Computed values

r2SCAN+rVV10 on rescaled rev-vdW-DF2 geometries predicts that one C atom filling a single Ti vacancy 5.1 Å beneath the Si/Ti-terminated (0001) facet of Ti$_{5}$Si$_{3}$ (C relaxes off the site) (remark: the same calculation in rev-vdW-DF2 missed its lab check on pure metals; the slab may have a lower magnetic state) has a ΔE$_{f}$(C_Ti) vs. CH$_{4}$(g) − 2 H$_{2}$(g) and solid Ti of 3.60 eV.

BEEF-vdW on rescaled rev-vdW-DF2 geometries gives a single tin atom substituted into the tungsten lattice 3.1 Å beneath the (100) face (remark: the same calculation in rev-vdW-DF2 missed its lab check on pure metals) an energy change on replacing one tungsten atom with tin (source: solid α-tin, sink: solid tungsten) of 1.80 eV and a seg. energy (ref. like site at depth 4.6 Å, negative favors this site) of -0.44 eV.